Simulation summary

Within r2SCAN meta-GGA, tetragonal MoFe2Ni in P4/mmm, tetragonal (at a pressure of 2.5 GPa) (remark: doubtful) is found to have a volume of 11.8 Å³ per atom.